DFT results

formula  symmetry  case  method  remark  result
Mn6GaSn2Si3  Cmmm  -  LDA  -  magnetization M 0.67 μB per atom
ZrTi3N2S2  P3m1  -  HSE06  -  volume 12.6 A^3/atom
ordered WSe1.5Te0.5  P3m1, trigonal  -3% (0001) biaxial strain  optB88-vdW  -  elastic strain energy 26.94 meV/atom; average in-plane stress (tensile positive) -6.623 GPa
Ca2SeH2  I4/mmm, tetragonal  -  LDA  doubtful  conduction-band effective mass 0.43 m₀